First-principles data

In the lab, Sb2Te3 (R-3m) shows a bulk modulus of 44.8 GPa (single crystal). Calculations on rhombohedral Sb2Te3 with r2SCAN+rVV10 yield a bulk modulus B0 of 31 GPa.
With r²SCAN, we obtain for the HoTa7O19 (10-11) surface in P-6c2, #188 a surface energy of 1.30 J/m2.
Calculations on InRuO4 in P2/c with r²SCAN yield a rigidity modulus of 75 GPa and a Young's modulus of 199 GPa.
Calculations on NdTb3Zn2 in P21/m, #11 with r²SCAN yield a mean atomic volume of 26.3 A^3/atom.
Calculations on NaCdAs in Pnma with r2SCAN+rVV10 yield a magnetic moment per atom of 0.00 Bohr magnetons per atom.
When InP (F-43m) is measured, the band gap is 1.35 eV (sphalerite, at Γ) and the band gap is 1.34 eV (zincblende, 300 K, direct). With HSE06, we obtain for InP a theoretical smallest direct band-gap energy Eg,dir of 1.36 eV and a theoretical Eg (with SOC) of 1.32 eV.
Calculations on the V5Si3N (11-22) surface in P63/mcm, #193 with r²SCAN yield an electron work function of 4.38 eV.
With r²SCAN, we obtain for orthorhombic ScRuSi a formation enthalpy of -0.93 eV atom⁻¹.